Calculated properties

- Hf2FeGe2 (C2/m): DFT-r2SCAN elastic constant (C11) 244 GPa, elastic constant (C12) 130 GPa, elastic constant (C13) 54.2 GPa, elastic constant (C22) 225 GPa, elastic constant (C23) 100 GPa, elastic constant (C33) 279 GPa